Calculated properties

r²SCAN run on Al5As3O3 [Pmm2] finished: cell volume per atom = 19 Å^3/atom
HSE06 run on W2SiC [Imm2] finished: cell volume per atom = 13 Å^3/atom
PET-OMAD-S (machine-learned potential) run on HfIrAuSn [I4̄m2] finished: cell volume per atom = 18 Å^3/atom
PBEsol run on Mg₂Zn₂Se₃Te [Cm] finished: cell volume per atom = 26 Å^3/atom
r²SCAN run on CsLaO₂ [P6₃/mmc] finished: cell volume per atom = 21 Å^3/atom
MACE-MPA-0+D3(BJ) (machine-learned potential) run on In₃AlAs₂Sb₂ [P3m1], at 2 GPa finished: cell volume per atom = 29 Å^3/atom
PBEsol run on CdCuOS [P4/nmm], -0.75% biaxial strain in the (100) plane finished: cell volume per atom = 16 Å^3/atom
r²SCAN run on Al₇P₄As₃ [R3] finished: cell volume per atom = 22 Å^3/atom
r2SCAN+rVV10 run on CuGeAsTe [R3m] finished: cell volume per atom = 24 Å^3/atom
r²SCAN run on K2CaIBr3 [Cm], +1% uniaxial strain along [010] finished: cell volume per atom = 35 Å^3/atom
SevenNet-0 (machine-learned potential) run on Sr5Te3SSe [Cm] finished: cell volume per atom = 35 Å^3/atom
HSE06+D3(BJ) run on C4F12P2 [P-1], at 0.5 GPa finished: cell volume per atom = 13 Å^3/atom